DFT results

PbTi<sub>2</sub>SnO<sub>6</sub> (Fm-3m) by GGA-PBE (remark: doubtful) -> electron effective mass 0.66 m₀
orthorhombic tridymite (silicon(IV) oxide) (C222<sub>1</sub>), +4.5% axial strain along [010] at fixed cross-section by GGA-PBEsol -> electron effective mass 0.56 m₀; vs experiment: SiO2 (amorphous): electron mass 0.5 m_e (film, tunnelling effective mass, thermally grown thin oxide, Fowler-Nordheim tunnelling)